When a Be atom occupying a Si lattice site paired with the F interstitial (Be_{Si}–Fᵢ) in 4H-silicon carbide (4H polytype, charge 0, Cs symmetry, atom: the defect's F, with 1 C and 1 Be as neighbours) is calculated with r2SCAN, the highest single-atom vibrational wavenumber with all other atoms frozen is 644 cm^-1, the second-highest vibrational wavenumber from the single-atom partial Hessian (all other atoms frozen) is 378 cm^-1 and the Einstein wavenumber along the softest principal axis (all other atoms fixed) is 191 cm^-1.